Simulation summary

α-quartz SiO2(10-10) with 7.6 vicinal silanols per nm², etch step (*O)3Si(OH) + H2O(g) → (*O)2Si(OH)2 + *OH (H2O breaking the Si-O back bond), in-plane cell area of 1.31 nm²; RPBE//r2SCAN+rVV10 (remark: not checked against measurements); adsorption energy E_ads before reaction (negative = exothermic): -0.27 eV; product energy relative to the separated reactants: 0.48 eV; product energy relative to the separated reactants at the best site found: 0.33 eV
β-Si3N4(0001) slab with 6.0 NH2 and 6.0 NH surface sites per nm², reaction N-SiHCl2* + NH2 → N-SiCl2* + NH3 (hydrogen abstraction by a radical; following N-H* + SiHCl3 → N-SiHCl2* + HCl; the grafted Si is bonded to one NH of the surface), simulation cell of area 1.50 nm²; rev-vdW-DF2//r2SCAN+rVV10 (remark: not checked against measurements; no other adsorption site was searched); adsorption energy E_ads of the reactant (negative = exothermic): -0.26 eV
germanium (100) surface in the 2×1 reconstruction with one bromine atom at each end of every dimer, etch step (*Ge)2(*GeBr)GeBr + H2O(g) → (*Ge)2(*GeBr)Ge(OH) + HBr(g) (H2O replacing Br), in-plane cell area of 1.28 nm²; HSE06-D3(BJ)//r2SCAN+rVV10 (remark: not checked against measurements); adsorption energy E_ads before reaction (negative = exothermic): -0.44 eV; relative energy of the separated products (separated reactants = 0): 0.86 eV; reaction energy ΔEr (free reactants to adsorbed products, desorption excluded): 0.54 eV; energy required to desorb the volatile reaction product: 0.32 eV
silicon (100) surface in the 2×1 reconstruction with one hydrogen atom at each end of every dimer, etch step (*Si)2(*SiH)Si• + Cl2(g) → (*Si)2(*SiH)SiCl + Cl(g) (the dangling bond taking Cl from Cl2), in-plane cell area of 1.18 nm²; r2SCAN+rVV10 (remark: not checked against measurements; without the halogen atom's spin-orbit coupling); adsorption energy E_ads before reaction (negative = exothermic): -0.30 eV